Calculated properties

formula; space group; case; observed; theory; remark; result
YAu4; C2/m; (110) surface, 10.6 Å film; -; r2SCAN+SOC; doubtful: it includes the strain energy of another functional's geometry; surface energy 1.3 J m-2
Pd6CaAs4; P-6m2, #187; neutral Pd vacancy (V_Pd) (11-fold site), 33-atom cell, chemical potentials of the pure elements; -; DFT-PBEsol; -; formation energy E_f 0.9 eV
Ni3AgSn2Bi; Cm; (010) surface, 6.3 Å film; -; DFT (LDA); -; WF 4.6 eV
ZnCd5SeTe5; Cm, #8; neutral Cu in an interstitial position (Cu_i), 36-atom cell, chemical potentials of the pure elements; -; r2SCAN+D3(BJ); -; formation energy E_f 1.9 eV
GaIn4P4As; I-4m2, #119; (100)-oriented surface, film thickness 8.2 Å; -; vdW-DF2; -; VBM depth below vacuum 5.4 eV
ZnAu4LaMg2; R-3m, #166; -; -; DFT-PBEsol; -; "c33 110.9 GPa; c44 17.57 GPa; Poisson's ratio from the Hill-averaged bulk and shear moduli 0.381; longitudinal sound velocity v_l (polycrystalline) 3.303 km s⁻¹; v_t (polycrystal) 1.451 km s⁻¹; Debye temperature derived from elastic moduli 180.8 K"
CuAuLa2; -; thin film exposing the (110) face, ~8 Å thick, indexed on the ordered crystal's axes, outermost Au replaced by Pt; -; DFT-r2SCAN; -; WF 2.9 eV
MgCN2; R-3m, #166; substitutional Cd impurity at the Mg site (Cd_Mg), 1/8 substitution; -; DFT-HSE06; doubtful: it includes the strain energy of another functional's geometry; energy of substitution 3.1 eV
Pt2YB; P3_212, #153; substitutional Al impurity at the Pt site (Al_Pt), 1/18 substitution; -; DFT-r2SCAN; doubtful; energy of substitution 2.3 eV
Na2SVO4F3; P-1; neutral V vacancy (site 1 of 2), 44-atom cell; -; DFT-PBEsol; -; "net μ_spin per cell 3 μB; maximum local spin moment 0.885 μB"
CdI2-type HfTe2; -; substitutional Cd impurity at the Hf site (Cd_Hf), 1/9 substitution; -; rVV10; -; energy of substitution 2.4 eV
Co3Si; P6_3/mmc, #194; substitutional Sn impurity at the Co site (Sn_Co), 1/18 substitution; -; PET-OMat-S (machine-learned potential); -; energy of substitution 1.7 eV
Al2GaMg2; P2/m, #10; (001)-oriented surface, film thickness 20.7 Å; -; DFT-r2SCAN; doubtful; WF 4.0 eV
full-Heusler SnNi2Hf; -; (110)-oriented surface, film thickness 11.0 Å; bulk SnNi2Hf (Heusler, Fm-3m): band gap = 0 eV (a metal, no gap); optB86b-vdW; -; theoretical E_gap 0.0 eV
GaRh2Mn; Fm-3m, #225; (110)-oriented surface, film thickness 8.4 Å; -; DFT-PBEsol; -; surface energy 2.1 J m-2
ZnAu2Mn; Fm-3m, #225; -; -; DFT-PBEsol; -; "lattice constant a 6.266 Å; ρ 13.88 g cm⁻³; average nearest-neighbor distance 2.713 Å; mean nearest-neighbour (NN) distance of manganese for a coordination number of 8 2.713 Å"